| Compound | Symmetry | System | Functional | Remark | Volume [Å³ per atom] |
|---|---|---|---|---|---|
| Ba2IrO6Zn | Fm-3m, cubic | -2% biaxial strain in the (001) plane | DFT-r2SCAN | not the ground state | 13.1 |